Simulation summary

With r2SCAN+rVV10, we obtain for C₄₄H₃₂ (P1̄, #2) a computed bandgap energy of 1.04 eV. Calculations on Na₃TlPa₂Se₆ (C2/m, #12) with DFT-HSE06 yield a computed bandgap energy of 1.56 eV. With DFT-HSE06, we obtain for Ca4Th3UN8 (R-3m) a computed bandgap energy of 0.00 eV. Calculations on ordered Zr₀.₅Ti₀.₅S₃ (Pm, #6) with DFT-HSE06 yield a computed bandgap energy of 1.48 eV. Calculations on YScTe (P4/nmm) with r2SCAN+rVV10 yield a computed bandgap energy of 0.00 eV. Calculations on Nb₃GaN (Cmcm, #63) with DFT-r2SCAN yield a computed bandgap energy of 0.00 eV. With DFT-HSE06, we obtain for Y₃Mg₂CrS₈ (R3̄m, #166) a computed bandgap energy of 2.30 eV. Calculations on Mn₂InCr₃Se₈ (R3̄m, #166) with DFT-HSE06 yield a computed bandgap energy of 0.96 eV.